Al₃B₃Sb₄As₂ (P3m1), biaxially strained by -1.6% in the (0001) plane | r2SCAN+SOC | mean density of states in a window of roughly ±0.4 eV centred on E_F: 0.120 states/eV per atom | energy relative to the unstrained structure: 5.902 meV/atom | average in-plane stress (tensile positive): -2.656 GPa
C₆H₆N₂O₂S (P1̄) | r2SCAN+D3(BJ) | lattice parameter a: 4.872 Å | lattice parameter b: 5.635 Å | c-axis length: 12.73 Å | crystallographic density D_x: 1.633 g/cm^3 | average nearest-neighbor distance: 1.164 Å
Ti4Rh4Sb3As (P-43m) | DD-PBE0 | calculated band gap: 1.1 eV
RuTeCl (P1̄), 54% unlike-species pairs, P1̄ ordering | r2SCAN+rVV10 | crystallographic density D_x: 6.409 g/cm^3 | average nearest-neighbor distance: 2.453 Å | lattice parameter a: 6.132 Å | lattice parameter b: 6.832 Å | c-axis length: 7.651 Å
WRuCu (I4mm), biaxially strained by -2% in the (110) plane | vdW-DF-C09 | mean density of states in a window of roughly ±0.2 eV centred on E_F: 0.945 states/eV per atom | mean Fermi speed: 2.264 10⁵ m/s
Ti₃Nb₃Ge₄ (Amm2), biaxially strained by -1% in the (001) plane | BEEF-vdW | mean density of states in a window of roughly ±0.2 eV centred on E_F: 0.418 states/eV per atom | energy relative to the unstrained structure: 3.105 meV/atom | average in-plane stress (tensile positive): -2.947 GPa
TaVTi₂Se₈ (P1̄) | rVV10 | V/N: 22 Å^3/atom
CsHfBr3 (P63/mmc), on the lattice of CsHfI3 | r²SCAN | calculated band gap: 0.0 eV
Au₂MnF₆ (C2/m) | GGA-PBEsol | avg. NN distance at the Au site (6 neighbors): 2.585 Å
Ti4MnSe8 (C2/m) | r²SCAN (remark: doubtful: it includes the strain energy of another functional's geometry) | formation enthalpy: -1.3 eV/atom
Mn₂CoSn (F4̄3m), at a pressure of 15 GPa | r²SCAN | mean density of states in a window of roughly ±0.2 eV centred on E_F: 0.704 states/eV per atom | mean Fermi speed: 3.294 10⁵ m/s | near-E_F spin polarization: -53.03 % | largest on-site spin moment: 3.673 μB
UCuC₂ (P4/nmm) | MACE-MPA-0 (machine-learned potential) | elastic modulus C44: 63.62 GPa | polycrystalline Poisson's ratio ν (Hill average): 0.333 | polycrystalline P-wave velocity: 5.099 km s⁻¹ | transverse elastic wave velocity in the polycrystal: 2.554 km s⁻¹ | elastic Debye temperature θ_D: 376.8 K
RbPbI₃ (R3̄c) | LDA (remark: doubtful: it includes the strain energy of another functional's geometry) | formation enthalpy: -1.2 eV/atom
CoNi2Pd3 (R32) | HSE | net spin moment: 0.9 μ_B/atom
Cr2TaWN4 (P3m1) | optB88-vdW (remark: doubtful: the average over energy may be far from the value at the Fermi level itself, and can even change the other way) | mean density of states in a window of roughly ±0.2 eV centred on E_F: 0.417 states/eV per atom
CrZr2NbN4 (I-4m2), spins ferromagnetic | LDA (remark: doubtful: it includes the strain energy of another functional's geometry) | formation enthalpy: -1.8 eV/atom